DFT results

formula	symmetry	method	bulk modulus B [GPa]
Sr4Ge3N2	P2_1/m	r2SCAN+rVV10	54